We ran LAK on BaCaZnBiAs [Cmc21] (remark: doubtful: it includes the strain energy of another functional's geometry) and found that its ΔE_mix vs. Cmc21 BaCaZnBi2 and Cmc21 BaCaZnAs2 is 34.59 meV per atom.